DFT-r2SCAN gives ZnGdSbO in #129 a density of 7.53 g/cm³, an energy above competing phases of -11 meV/atom and a cohesive energy of 4.56 eV/atom.

r2SCAN+rVV10 gives LiH₄BO₄ (lithium tetrahydroxyborate) in #5 a density of 1.95 g/cm³, an energy above competing phases of 49 meV/atom and a cohesive energy of 4.51 eV/atom. Experiment gives LiH4BO4 (Pbca) a density of 1.8 g/cm³ (298 K).